Simulation summary

Crystal; System; Theory; Remark; log10 of the uptake rate ratio of Mo(110) to Si3N4 at 250 °C; log10 of the uptake rate ratio of Mo(110) to Si3N4 at 400 °C; log10 of the uptake rate ratio of Mo(110) to Si3N4 at 550 °C
uncovered Mo(110) vs. NH2/NH-terminated amorphous Si3N4 (4.3 and 4.3 per nm² respectively); initial uptake of MoF6 with no inhibitor, at 10 Pa precursor; transition-state theory on r2SCAN+rVV10 (no better than guessing on published processes); "this method missed its lab check on sticking probabilities; first steps on ideal surfaces, not a film's selectivity; one patch of a glass that a learned potential made; the slab has a lower form; this approach missed its lab check on selectivity; uptake on Mo(110) may be too high"; 0.2; 1.0; 1.7